DFT results

At the transition-state theory on ωB97M-V//r2SCAN+rVV10 level, the reaction [C5H9O2]* + HfCp(NMe2)3 → NMe2* + [C5H9O2]Hf(C5H5)(NMe2)2 (HfCp(NMe2)3 = (cyclopentadienyl)tris(dimethylamido)hafnium) at a full inhibitor layer of pivalic acid (bound by tBuCOOH + OH* → C5H9O2* + H2O; 2.8 per nm²) on non-crystalline SiO₂ with 4.1 surface OH groups per square nanometer (1.45 nm² periodic slab, gas held at 10 Pa) (remark: not checked against measurements; a spectator ligand has slipped on or left its metal; one patch of a glass that a learned potential made; the slab has a lower form; with estimated vibrations) shows a log10 of the site-normalised net rate (s⁻¹) at 150 °C, parallel reactions not considered of -23.4, a log10 of the site-normalised net rate (s⁻¹) at 250 °C, parallel reactions not considered of -20.1 and a log10 of the site-normalised net rate (s⁻¹) at 350 °C, parallel reactions not considered of -17.8.
At the transition-state theory on rev-vdW-DF2//r2SCAN+rVV10 level, the reaction [C3H9OSi]* + Hf(NMe2)4 → NMe2* + [C3H9OSi]Hf(NMe2)3* (Hf(NMe2)4 = tetrakis(dimethylamido)hafnium) at a full inhibitor layer of methoxytrimethylsilane (bound by SiMe3(OMe) → SiC4H11O* + ½ H2; 2.5 per nm²), less one molecule per cell, on clean Ru(0001) surface (1.57 nm² periodic slab, gas held at 10 Pa) (remark: not checked against measurements; from a constrained structure, not a true saddle; the product can fall back, so it assumes a further step that takes 1 s; with estimated vibrations) shows a log10 of the site-normalised net rate (s⁻¹) at 150 °C, parallel reactions not considered of -12.6, a log10 of the site-normalised net rate (s⁻¹) at 250 °C, parallel reactions not considered of -14.0 and a log10 of the site-normalised net rate (s⁻¹) at 350 °C, parallel reactions not considered of -15.0.